{"compound": "GaN (P63mc) with Ti on 2.78% of the Ga sites (1.2×10²¹ cm⁻³)", "system": "periodic array of neutral dopants, at the undoped r2SCAN lattice, site symmetry m, no spin-orbit coupling", "method": "r2SCAN", "remark": "the same calculation in HSE06 missed its lab check; another form is close in energy, and other methods may prefer it; dopant states pin the Fermi level, so the carrier count is an estimate", "computed energy gap change due to doping, between the band edges of host character [eV]": 0.111}
{"compound": "wurtzite CdS (P63mc) with Ga on 2.78% of the Cd sites (5.5×10²⁰ cm⁻³)", "system": "periodic array of neutral dopants, at the undoped r2SCAN+rVV10 lattice, no spin-orbit coupling", "method": "HSE06 on r2SCAN geometries", "remark": "this method missed its lab check", "computed energy gap change due to doping, between the band edges of host character [eV]": -0.121}